First-principles data

We ran PBEsol on the (112̄0) face of RhCo₃Ni₂ (P3m1) (d_slab = 6.3 Å) and found that its E_surf is 2.73 J/m^2. When Li_Hg (site 1 of 8) in Hg₂SeTe (R3m) (with 12.5% lithium) is calculated with HSE06, the computed electronic gap between occupied and empty levels is 0.000 eV. When CaZnGe₂N₄ (I4̄) is calculated with r2SCAN, the direction-averaged hole mass mh (harmonic mean) is 1.819 m_e. We ran HSE06 on the (100) face of Ag₂Zn₂Sn (P4/mbm) (d_slab = 7.8 Å) and found that its workfunction is 4.29 eV. When Ta_Cd in chalcopyrite cadmium silicon diphosphide (1-in-10 replacement) is calculated with HSE06, the substitutional energy is 2.08 eV. We ran PBEsol on the (100) face of BaCo₂Ge₂ (I4/mmm) (d_slab = 5.9 Å) and found that its workfunction is 3.35 eV. When neutral v_N (next to 1 S and 1 V) in VS₂N₃Cl₂ (P1̄) (calculated in a cell of 32 atoms) is calculated with PBEsol+DMFT, the maximum long-time d-shell magnetic moment in the paramagnetic phase is 1.225 μB and the largest instantaneous d-shell moment m_inst is 1.909 μB. When Mo₂RhNi (I4/mmm) is calculated with MACE-MPA-0 (machine-learned potential), the minimum optical phonon frequency ω_min at the Γ point (imaginary modes negative) is 110.0 cm^-1. When a slab cut parallel to the (100) plane of Hf₂IrCo₂ (~10 Å thick, indexed on the ordered crystal's axes, outermost Co replaced by Ni) is calculated with PBEsol+DMFT, the maximum long-time d-shell magnetic moment in the paramagnetic phase is 0.164 μB, the largest instantaneous d-shell moment m_inst is 1.402 μB and the quasiparticle mass enhancement 1/Z is 1.233. When CuAgSb₂S₄ (Pmn2₁) is calculated with LAK (remark: doubtful: it includes the strain energy of another functional's geometry), the enthalpy of formation is -0.33 eV atom⁻¹. We ran PBEsol+D3(BJ) on Zn substituting for B in CuHg2BSe4 (I-4) (1 in 5) (remark: doubtful: it includes the strain energy of another functional's geometry) and found that its substitutional energy is -0.55 eV. When Zr₃Co₈In (P3m1) is calculated with SOGGA11 (remark: doubtful: it includes the strain energy of another functional's geometry), the enthalpy of formation is -0.25 eV atom⁻¹. When the (100) face of Ta₈Pd (I4/mmm) (d_slab = 4.8 Å) is calculated with HSE06 (remark: doubtful), the DOS within ~0.2 eV of EF is 0.520 states/eV per atom. We ran HSE12s on the (010) surface of Ba2SrAl2As4 (C2/m) (8.3 Å film) and found that its ionization potential is 3.42 eV. We ran PBEsol+DMFT on Zr₃Ti₃CoSe₂ (P6̄2m) and found that its maximum long-time d-shell magnetic moment in the paramagnetic phase is 0.175 μB and its largest instantaneous d-shell moment m_inst is 1.634 μB. We ran r2SCAN on neutral As_In (next to 4 P) in In₃Ga₅P₅As₃ (Pmm2) (32-atom host supercell, chemical potentials taken from the elemental phases) and found that its defect formation energy is 2.32 eV.